[HLE16] tetragonal K₂HgSiSe₄ (I4̄2m): calculated electronic band gap = 2.51 eV
[PBEsol+DMFT] SrMnBi2 (I-4m2), at 6 GPa: maximum long-time d-shell magnetic moment in the paramagnetic phase = 4.559 μ_B, highest instantaneous on-site magnetic moment of the d electrons = 4.612 μ_B
[DFT-r2SCAN] tetragonal Ru₂Al₃ (I4/mmm), at 5 GPa: calculated electronic band gap = 0.00 eV
[HSEsol] Sc2TaCo (Imm2), +2% biaxial strain in the (010) plane: volume = 18.2 Å3/atom
[BEEF-vdW] Mo3Se2S2 (C2/m) (remark: doubtful: it includes the strain energy of another functional's geometry): formation enthalpy = -0.48 eV per atom
[HSE12s] monoclinic Fe₃Pt₂Ni (C2/m), at 9 GPa: mean density of states in a window of roughly ±0.2 eV centred on E_F = 0.349 states/eV per atom, spin polarisation near the Fermi level = -39.43 %, maximum local spin moment = 3.511 μ_B
[PET-OMat-S (machine-learned potential)] trigonal BaPtTeS₆ (P3̄1m): B_0 = 35 GPa
[DFT-r2SCAN] rhombohedral KCd₂Hg₂Sb₃ (R3̄m): formation enthalpy = -0.18 eV per atom